Simulation summary

Formula  Case  Method  Remark  Orders of magnitude by which uptake on Mo(110) is faster than on SiO2 at 150 °C  Orders of magnitude by which uptake on Mo(110) is faster than on SiO2 at 250 °C
clean Mo(110) compared with amorphous SiO2 with an OH density of 4.1 nm⁻²  initial uptake of bis(tert-butylimido)bis(dimethylamido)molybdenum after the inhibitor ethanol (100 Pa; a layer with a one-molecule gap in each cell wherever it stays), 10 Pa precursor partial pressure  transition-state theory on r2SCAN+rVV10 (no better than guessing on published processes)  this method missed its lab check on sticking probabilities; first steps on ideal surfaces, not a film's selectivity; one patch of a glass that a learned potential made; the slab has a lower form; this approach missed its lab check on selectivity; uptake on Mo(110) is rough; uptake on SiO2 may be too high  -28.1  -25.0